Simulation summary

Randomly distributed substitutional F on Al sites in cubic aluminum (space group Fm-3m) (2.9 per 100 lattice sites) was studied in LDA on PBEsol geometries (remark: many defects may have changed form on relaxing), where its N(EF) equals 0.40 states/(eV atom).